First-principles data

Fm3̄m HfN(100)/Fm3̄m LiBr(100) interface by r2SCAN+rVV10 with HSE06 band edges (remark: this method failed a lab check: a barrier's change between two metals on one substrate) -> n-type barrier height 1.17 eV, p-type barrier height 4.96 eV
CrSi on an AlGaSb₂(001) substrate by r2SCAN with HSE06 band edges (remark: this method failed a lab check: a barrier's change between two contacts on one III–V crystal; this method failed a lab check: a barrier's change between two nitrides or other such compounds on Si or Ge) -> n-type barrier height 0.16 eV, p-type barrier height 0.69 eV
HfSiO₄ with a crystalline NiPd overlayer, interfacial oxygen 7 nm⁻² by r2SCAN with HSE06 band edges (remark: a learned potential made the glass; doubtful) -> p-type barrier height 2.636 eV
PtSn2 on ZnO(000-1) by r2SCAN with HSE06 band edges (remark: this method failed its lab check) -> n-type barrier height 0.58 eV, p-type barrier height 1.92 eV